| formula | space group | lab value | method | result |
|---|---|---|---|---|
| Ni3P (trinickel phosphide) | I4/m | Ni3P (I-4): density 7.833 g/cm³ (x-ray) | r²SCAN | ρ 7.90 g/cc; energy above the convex hull of competing phases 80 meV atom⁻¹; cohesive energy per atom 4.69 eV atom⁻¹; D(EF) 0.59 per eV per atom |
| magnesium zinc beryllium telluride MgZn2BeTe4 | Pc | - | r²SCAN | ρ 4.96 g/cc; energy above the convex hull of competing phases 27 meV atom⁻¹; cohesive energy per atom 2.83 eV atom⁻¹ |
| Ga2Te3 (gallium sesquitelluride) | P42/mnm | Ga2Te3 (F-43m): cohesive energy 3.04 eV per atom (heats of formation); Ga2Te3 (zinc blende, F-43m): density 5.57 g/cm³ | r2SCAN+rVV10 | ρ 5.29 g/cc; energy above the convex hull of competing phases 58 meV atom⁻¹; cohesive energy per atom 3.04 eV atom⁻¹ |
| Na14Hg | P42/mnm | - | r²SCAN | ρ 1.65 g/cc; energy above the convex hull of competing phases 16 meV atom⁻¹; cohesive energy per atom 1.06 eV atom⁻¹; D(EF) 0.46 per eV per atom |